ordered Hf$_{0.5}$Zr$_{0.5}$O$_{2}$ (space group Pc), nearest-neighbor $\mathrm{Al_{Zr}}$–$\mathrm{W_{Hf}}$ pair, polar orthorhombic phase, Hf and Zr in alternate (001) planes, charge -2, spin 3/2, about C1 symmetry, nucleus: W with 6 O at 2.08 to 2.24 Å, part of the defect and with the most spin / DD-PBE0 on HSE06 geometries (remark: transition-metal guests' couplings missed their lab check; much of the isotropic part may be the PAW potential's error; the PAW potential made test molecules' isotropic parts too large; the orbital term is left out, and may be large; the isotropic part lacks core polarization) / isotropic hyperfine parameter a for ¹⁸³W: -154 MHz